Calculated properties

1. Bi2 Ca1 Rh1 [P4/nmm], (100) face, t_film = 9.0 Å: r2SCAN+D3(BJ)+SOC work function Φ 3.71 eV
2. Co1 Ge1 Ir1 Ti1 [I4̄m2], (100) face, t_film = 3.8 Å: mBEEF work function Φ 3.72 eV
3. Ga1 Ni1 Zr4 [I422], (100) face, t_film = 13.3 Å: optB88-vdW work function Φ 2.83 eV
4. In1 Ti3 [Fm3̄m], (110) face, t_film = 9.3 Å: PBEsol+SOC (remark: doubtful: the cells may differ in a second way, such as a distortion that only some of them made, so their differences needn't come from the stated change) work function Φ 3.87 eV
5. Cu2 Pt1 [P3̄m1], (101̄0) face, t_film = 11.6 Å: DFT-PBEsol work function Φ 5.08 eV
6. As1 Hf6 Sb2, slab model of the (101̄0) surface, thickness ≈ 13 Å, indices referred to the ordered cell, Zr substituted for the outermost Hf: DFT-PBEsol work function Φ 3.93 eV
7. Ba1 Ir1 Rh1 Si2 [I4̄m2], (100) face, t_film = 8.2 Å: WC work function Φ 3.77 eV
8. Ge1 Ni5 [Cmme], (110) face, t_film = 8.1 Å: AM05 work function Φ 4.82 eV
9. Sc2Ni6Si, (100) film, about 8 Å thick (on the ordered crystal's own axes): DFT-r2SCAN work function Φ 4.00 eV
10. Pt7Pd2 [P-31m], (0001) surface, 20.3 Å film: DFT-PBEsol work function Φ 5.80 eV
11. In1 Sb2 Ti6 [P6̄2m], (101̄0) face, t_film = 18.8 Å: DFT-PBEsol work function Φ 4.02 eV
12. Mo2 P4 Ta1 W1 [P3m1], (112̄0) face, t_film = 6.4 Å: DFT-r2SCAN work function Φ 4.47 eV